First-principles data

When NMe3 adsorbed on bare θ-TaN(0001), ending in Ta (intact molecule, surface coverage 1.12 nm^-2) is calculated with r2SCAN+rVV10 (remark: the surface is metastable, as it has a lower form), the energy cost of deforming the surface to its adsorbed geometry is 0.15 eV, the distortion energy of the adsorbate, E_dist,ads is 0.08 eV, the interaction energy of the strained adsorbate and surface in the distortion/interaction analysis is -1.61 eV and the E_ads,nl (nonlocal dispersion part of the adsorption energy) is -0.45 eV.
We ran rev-vdW-DF2 on SiCl3N(CH3)2* on Si-terminated IrSi(011) (setting with b < a < c) and found that its adsorption-induced change in zero-point energy is 0.04 eV, its Bader charge on the adsorbate (net) is -0.01 e, its work function change upon adsorption at one adsorbate per 1.57 nm² is -0.74 eV and its largest harmonic frequency of the adsorbed species is 3040 cm-1.
We ran HISS on a near-interface O vacancy in SiO2/4H-SiC(11-20) (layer: amorphous SiO2, distance from interface 2: 1.7 Å, bonded atoms: 2 Si) (remark: one site in one model; a metastable level in HSE06; the defect moves or rebonds away from this site; the same calculation in HSE06 missed its lab check) and found that its defect level (+2/+1) above EV of 4H-SiC is 1.38 eV and its defect level (+1/0) above EV of 4H-SiC is 1.41 eV.
When the reaction MoCpCl* → Mo(Cp)* + Cl* on Mo(110) is calculated with rev-vdW-DF2 (remark: this method puts whole depositions too far uphill), the reaction energy with each species adsorbed separately is 0.06 eV.
When a C-on-Al substitution (C(Al)) in B3 AlAs (neutral charge state with 1 unpaired electron) is calculated with r2SCAN + T-matrix and Boltzmann transport (remark: this method missed its lab check; leaves out scattering by the defect's spin or reorientation; the change in the bonds probably reaches beyond the atoms calculated), the lattice thermal conductivity κL (300 K, 1e17 defects/cm³) is 100 W/(m·K), the 300 K lattice thermal conductivity at a defect density of 1E18 cm-3 is 99.2 W/(m·K), the phononic thermal conductivity at 300 K with 1 × 10¹⁹ defects per cubic centimetre is 89.4 W/(m·K), the κ_latt(300 K) at a defect concentration of 1×10²⁰ cm⁻³ is 52.4 W/(m·K) and the phonon thermal conductivity at 300 K and a defect density of 1 × 10²¹ cm⁻³ is 19.1 W/(m·K).
When a (001)-oriented LaNiO3/P4mm-BaTiO3/LaNiO3 heterostructure with NiO2-terminated electrodes under short-circuit boundary conditions (17 cation planes thick, ending in BaO, cubic perovskite LaNiO3 strained to fit the film, abrupt single-domain model, planes counted from the interface that the polarization points away from) is calculated with r2SCAN+rVV10 (remark: not checked against measurements), the mean Bader charge per cation in cation plane 13 is 1.56 e, the mean Bader charge per cation in cation plane 14 is 2.30 e, the mean Bader charge per cation in cation plane 15 is 1.56 e, the mean Bader charge per cation in cation plane 16 is 2.30 e and the mean Bader charge per cation in cation plane 17 is 1.56 e.
We ran r2SCAN + spin-orbit coupling on InMg3 (P63/mmc) (after r2SCAN structural relaxation) and found that its ⟨vF⟩ is 10.2 ×10⁵ m/s.
We ran r2SCAN-D4//PBE0-D3(BJ) on the gas-phase reaction Al(N(CH3)2)(CH3)2 → AlH(CH3)2 + CH3NCH2 (remark: the same calculation in ωB97M-V missed its lab check) and found that its reaction enthalpy at 298 K is 193.9 kJ/mol.
When Bi on In's site in bixbyite In2O3 (Ia-3) (on the In site with 6 O neighbours at a mean 2.19 Å, net spin 0 μB at charge +2 and 1 μB at charge +1, in a metastable form at charge +2) is calculated with HISS (remark: the host also self-traps holes; such values missed their lab check), the PL band width W(0 K) for hole capture by the +1 state is 0.58 eV.
When NbLiO3 (R3c) (structure type LiNbO3, equal biaxial tensile strain parallel to (10-10), stress-free along the normal) is calculated with r2SCAN meta-GGA, the ε⊥ at biaxial strain ε∥ = 6.9% is -3.0 %, the ε⊥ at biaxial strain ε∥ = 8% is -3.2 % and the ε⊥ at biaxial strain ε∥ = 10% is -3.9 %.
We ran r2SCAN meta-GGA on a random zinc-blende Zn0.75Cd0.25Se alloy and found that its lattice parameter a is 5.782 angstrom, its mean d(Cd-Se) is 2.630 angstrom and its mean d(Se-Zn) is 2.465 angstrom.
When an In-on-Ti substitution (In(Ti)) in TiSi2 (Fddd) (rich conditions defined by equilibrium with the elemental solids or by vacancy formation energies falling to zero, other intermetallic or compound phases disregarded) is calculated with RPBE on r2SCAN geometries (remark: not checked against measurements), the solution energy of In under Ti-rich conditions, relative to bulk In is 4.25 eV and the solution energy of In under Si-rich conditions, relative to bulk In is 2.70 eV.
We ran transition-state theory on ωB97M-V//PBE0-D3(BJ) on the gas-phase reaction AlH2(iBu) → AlH + isobutane (remark: not checked against measurements) and found that its log10(k∞/s⁻¹) at 200 °C is -20.1, its log10(k∞/s⁻¹) at 300 °C is -14.1 and its log10(k∞/s⁻¹) at 400 °C is -10.0.
When gaseous BMe (name: methylboron) is calculated with ωB97M-V//ωB97X-D3(BJ), the ionisation energy (vertical) is 8.85 eV and the IP_ad is 8.79 eV.
We ran r2SCAN + T-matrix and Boltzmann transport on an In-on-Si substitution (In(Si)) in 4H-SiC (4H phase, 1×10²⁰ cm⁻³ defects on Si h sites, charge state -1, without free-carrier scattering) (remark: this method missed its lab check on dopants that give free carriers; the defect's scattering is probably a little low) and found that its average phonon-defect relaxation rate 1/τ at 2 THz, force-constant change only is 0.034 ns⁻¹, its average phonon-defect relaxation rate 1/τ at 3 THz, force-constant change only is 0.19 ns⁻¹, its average phonon-defect relaxation rate 1/τ at 4 THz, force-constant change only is 0.78 ns⁻¹, its average phonon-defect relaxation rate 1/τ at 6 THz, force-constant change only is 11 ns⁻¹, its average phonon-defect relaxation rate 1/τ at 8 THz, force-constant change only is 90 ns⁻¹ and its average phonon-defect relaxation rate 1/τ at 12 THz, force-constant change only is 41 ns⁻¹.
We ran transition-state theory on optB88-vdW//r2SCAN+rVV10 (no better than guessing on published processes) on the initial uptake of MoCl5 after the inhibitor aniline (100 Pa; a layer with a one-molecule gap in each cell wherever it stays) on bare Mo(110) versus 4H-SiC(0001), with one OH on each top Si atom (10 Pa precursor partial pressure) (remark: r2SCAN+rVV10 missed its lab check on sticking probabilities; first steps on ideal surfaces, not a film's selectivity; this approach missed its lab check on selectivity; uptake on Mo(110) may be too high; uptake on hydroxylated SiC may be too high) and found that its log10 of the uptake rate on Mo(110) over that on hydroxylated SiC at 250 °C is 7.3, its log10 of the uptake rate on Mo(110) over that on hydroxylated SiC at 400 °C is 7.1 and its log10 of the uptake rate on Mo(110) over that on hydroxylated SiC at 550 °C is 6.9.
When gaseous Zr(O)H⁻ (singlet, anion of: hydridooxozirconium) is calculated with ωB97X-D3(BJ), the Hirshfeld atomic charge of Zr is -0.20 e, the Hirshfeld atomic charge of O is -0.55 e and the Hirshfeld atomic charge of H is -0.25 e.
When an O atom (bonded to 1 In and 3 Zn at 1.91 to 2.16 Å) (the 2nd highest in coupling of 3 such) in amorphous indium zinc oxide with an atomic In:Zn ratio of 1:3 (defect-free, melt-quenched sample 4) is calculated with HSE06 on r2SCAN geometries (remark: such values missed their lab check; a learned potential made the glass), the NQCC C_Q for ¹⁷O is 1.45 MHz.
We ran r2SCAN+rVV10 on wurtzite Zn0.67Mg0.33O doped with Al (12.5% of cation sites), charge-compensated by cation vacancies (6.25% of cation sites) (cell and ions relaxed to zero stress, single Zn23Mg16Al6O48 SQS cell) and found that its effective CN of O is 3.6 and its mean bond distance of O to its bonded neighbours is 1.925 angstrom.
We ran ωB97M-V//ωB97X-D3(BJ) on gaseous GeClBr (name: bromochlorogermylene) (remark: not checked against measurements) and found that its IP_ad is 9.86 eV, its EA_vert is 1.25 eV, its AEA is 1.52 eV and its anion vertical detachment energy is 1.72 eV.
We ran r2SCAN+rVV10 on t-ZrO2 (space group P42/nmc) with 6.25% Y on cation sites, 1.56% compensating V_O and 3.12% uncompensated V_O, each per O site (cell and ions relaxed to zero stress, single Zr30Y2O61 SQS cell) (remark: not checked against measurements) and found that its smallest of the three pseudocubic lattice parameters is 5.091 angstrom, its middle pseudocubic lattice parameter is 5.102 angstrom and its largest pseudocubic lattice parameter is 5.170 angstrom.
When few-layer MoSe2 (N = 4, stacking order AbA BcB CbC BaB) (stacking order: bottom → top, anions: uppercase) is calculated with r2SCAN+rVV10 (remark: not checked against measurements), the interlayer binding energy per unit area per interface is 21.84 meV Å⁻², the Δφ (electrostatic potential in vacuum, above minus below) is -97.6 mV and the 2D electric polarization along the upward surface normal is -0.864 pC/m.
When an O atom (in C4H11O2Si; bonded to H and Si; accepting an H bond from O, donating an H bond to O) of the adsorbed product of the step O-Si(nPr)(OMe)2* + H2O → O-Si(nPr)(OH)(OMe)* + MeOH (earlier: Si(nPr)(OMe)3 binds at O-H and loses OMe as MeOH) on a-SiO2 (4.1 OH/nm²) (surface coverage 0.69 nm⁻²) is calculated with PBEsol ΔSCF on r2SCAN+rVV10 geometries (remark: not checked against measurements; one small patch, and a learned potential made the glass; the surface is metastable, as it has a lower form; the product may have lower forms), the O 1s binding energy shift relative to O bonded to 2 H in gas-phase H2O is -1.87 eV.
When polar orthorhombic (Pca21) Hf0.5Zr0.5O2 with Yb on 6.25% of the cation sites and compensating vacancies on 1.56% of the O sites (cell and ions relaxed to zero stress, single Hf15Zr15Yb2O63 SQS cell) is calculated with HSE06 on r2SCAN+rVV10 geometries (remark: not checked against measurements; 4f levels left out), the calculated bandgap (counting any defect levels) is 4.91 eV.